1. double perovskite IrNiLa2O6: r2SCAN+U net magnetic moment μ 0.10 Bohr magnetons per atom
2. praseodymium iridium silicide (PrIrSi) in I4_1md: DFT (r2SCAN) (remark: 4f moments left out) net magnetic moment μ 0.00 Bohr magnetons per atom
3. scandium zirconium germanide (ScZrGe2) in Cmcm: DFT (r2SCAN) net magnetic moment μ 0.00 Bohr magnetons per atom
4. AlO(OH) in Cmc21: DFT (r2SCAN) net magnetic moment μ 0.00 Bohr magnetons per atom
5. skutterudite CoAs3 in Im-3: r2SCAN+rVV10 net magnetic moment μ 0.00 Bohr magnetons per atom
6. K2S in P-6: r2SCAN+rVV10 net magnetic moment μ 0.00 Bohr magnetons per atom
7. Mo3B2S9 in P-62m: r2SCAN+rVV10 net magnetic moment μ 0.00 Bohr magnetons per atom
8. hafnium zirconium tin oxide (HfZr3Sn4O12) in P1: DFT (r2SCAN) net magnetic moment μ 0.00 Bohr magnetons per atom